Computed values

* Mn3ZnS2Te2 (Pm): MACE-MPA-0 (machine-learned potential) (remark: doubtful) ΔEf -0.40 eV/atom
* ScAgZnAl (F-43m), (001)-plane biaxial strain: +3%: HSE06 hybrid DFT (remark: doubtful: the average over energy may be far from the value at the Fermi level itself, and can even change the other way) electronic DOS in a window of about ±0.2 eV centered on the Fermi energy 0.294 states/eV per atom
* CaZn2P2 (P-3m1), uniaxially strained by +1.5% along [11-20]: DD-PBE0 calculated band-gap energy 1.19 eV
* Li2MgGeS4 (I-4): B3PW91 calculated band-gap energy 4.45 eV
* HgCPN (P21/m): r2SCAN+rVV10 direction-averaged hole mass mh (harmonic mean) 0.835 m₀, max. Γ phonon freq. (computed cell) 2143 cm-1
* SrC6 (R-3m): HSE06 hybrid DFT calculated band-gap energy 0.00 eV [expt.: SrC6 (P63/mmc): band gap = 0 eV (a metal, no gap)]
* Mg2V2IBr7 (Cm): DFT-LDA (remark: not the ground state; doubtful: it includes the strain energy of another functional's geometry) ΔEf -1.35 eV/atom
* PtGe2 (Fm-3m): HSE03 wavenumber of the lowest-lying optical phonon at the Brillouin zone centre (negative if imaginary) 164.8 cm-1
* GaAl2As2Sb (Cm): mTASK direction-averaged hole mass mh (harmonic mean) 0.239 m₀
* CsNaS (R-3m): DFT (PBEsol) wavenumber of the lowest-lying optical phonon at the Brillouin zone centre (negative if imaginary) 45.57 cm-1, average ε∞ 3.802, n∞ (orientational average) 1.950, refractive index difference ne − no -0.077
* Fr2NbOF5 (I4mm), uniaxially strained by -4.5% along [100]: r2SCAN meta-GGA (remark: without LO-TO splitting) top zone-centre optical mode 888 cm-1
* Mo2PtCu (Pmm2): optPBE-vdW ΔEf -0.06 eV/atom